Simulation summary

* YSc3Al4N8 in R-3m: rev-vdW-DF2 orientationally averaged effective hole mass (harmonic average) 0.468 m_e
* Bi2BrICl4, sheet, in-plane ε_xx = ε_yy = +1%: DFT (PBEsol) orientationally averaged effective hole mass (harmonic average) 2.908 m_e, strain energy per atom 0.371 meV/atom, mean normal membrane stress (tension positive) 0.164 N/m
* MgCdHgSe3 in P3m1, ε_biax = +1.6% in the (11-20) plane: mBJ orientationally averaged effective hole mass (harmonic average) 0.363 m_e
* Hf3S4Se2, sheet, -1% in-plane uniaxial strain perpendicular to the shortest lattice vector: DFT (PBE) orientationally averaged effective hole mass (harmonic average) 0.222 m_e, strain energy per atom 0.982 meV/atom, uniaxial membrane stress (negative in compression) -0.748 N/m
* YLaAl2O6 in P-3m1: DFT (PBEsol) orientationally averaged effective hole mass (harmonic average) 1.673 m_e
* CoGa2O4 in Fd-3m, on the lattice of MnGa2O4: MS2 orientationally averaged effective hole mass (harmonic average) 3.070 m_e, max. atomic spin moment m_s 2.529 μ_B
* sulvanite-type Cu3TaSe4, uniaxial ε_[111] = +2.4%, ε_⊥ = 0: optB88-vdW orientationally averaged effective hole mass (harmonic average) 0.677 m_e, strain energy per atom 2.352 meV/atom, uniaxial stress (+ tensile, − compressive) 1.372 GPa
* anhydrite (CaSO4) in Cmcm, +1.6% uniaxial strain along [100], other dimensions held: r2SCAN meta-GGA (remark: doubtful) orientationally averaged effective hole mass (harmonic average) 4.036 m_e
* Sc2In2AlN5 in R3m: DFT (PBE) orientationally averaged effective hole mass (harmonic average) 0.572 m_e
* HgBr in I4/mmm, uniaxially strained by -1.6% along [100]: rev-vdW-DF2 orientationally averaged effective hole mass (harmonic average) 0.647 m_e, strain energy per atom 0.101 meV/atom, uniaxial stress (+ tensile, − compressive) -0.056 GPa
* ordered Hf0.5Ti0.5O2 in Pnc2: DFT (PBEsol) orientationally averaged effective hole mass (harmonic average) 1.642 m_e
* Sn2SeTe, sheet, +2% biaxial strain in its plane: DFT (PBEsol) (remark: doubtful: the k-points may have missed a band edge, or a crossing of bands) orientationally averaged effective hole mass (harmonic average) 0.077 m_e
* ordered HfS1.75Se0.25 in R3m: AM05 orientationally averaged effective hole mass (harmonic average) 0.483 m_e
* Ba4MgZr5O15 in Cmmm: r2SCAN meta-GGA (remark: doubtful) orientationally averaged effective hole mass (harmonic average) 1.935 m_e
* ordered GaAs0.5P0.5 in P3m1: DFT (PBEsol) orientationally averaged effective hole mass (harmonic average) 0.154 m_e
* ZrGeO4 in P-4m2: DFT (PBE) (remark: doubtful) orientationally averaged effective hole mass (harmonic average) 1.544 m_e
* luzonite-type In0.25Ga0.75As: r2SCAN meta-GGA orientationally averaged effective hole mass (harmonic average) 0.087 m_e
* Pb3Ti2SnO9 in Pm, ε_biax = +1.5% in the (001) plane: DFT (PBEsol) orientationally averaged effective hole mass (harmonic average) 0.595 m_e, strain energy per atom 3.741 meV/atom, mean in-plane stress σ_∥ (positive = tensile) 3.264 GPa
* K3ScCl6 in Fm-3m: BLYP (remark: doubtful) orientationally averaged effective hole mass (harmonic average) 2.323 m_e
* Sr3Hf2SnO9 in P4/mmm, +1.8% shear strain between [110] and [001]: DFT (PBE) orientationally averaged effective hole mass (harmonic average) 1.349 m_e, strain energy per atom 1.148 meV/atom, shearing stress 1.464 GPa
* CdTa2O6 in C2/m: DFT (PBEsol) orientationally averaged effective hole mass (harmonic average) 1.143 m_e
* Li2CdSnS4 in Pmn2_1: rev-vdW-DF2 orientationally averaged effective hole mass (harmonic average) 0.757 m_e
* AlTiNbO6 in P4_2nm: DFT (PBEsol) orientationally averaged effective hole mass (harmonic average) 1.929 m_e
* PbSnI4 in R-3m: r2SCAN+rVV10 (remark: doubtful) orientationally averaged effective hole mass (harmonic average) 1.232 m_e